Simulation summary

Calculations on YSc2Au6 (No. 71) (gap: HSE06, wavelength: 273, period: 110, width: 33, height: 165) with r²SCAN, with independent particles yield a Re(ñ) of the film at 273 nm of 2.52 and an imaginary part of the film's refractive index at 273 nm of 2.09.